Computed values

With HISS, we obtain for a Ga DB (N_3 back-bonds) with added O, Si₃N₄ on polar Al₀.₂₅Ga₀.₇₅N, near-interface (0.6 Å into Al₀.₂₅Ga₀.₇₅N from its metal-face (0001) plane, which forms interface 1 with Si₃N₄) (remark: one site in one model; shallow levels aren't counted; a lower structure may be missing; the passivant also bonds to other atoms) a stable charge state q for EF anywhere in the Al₀.₂₅Ga₀.₇₅N band gap of -1 e.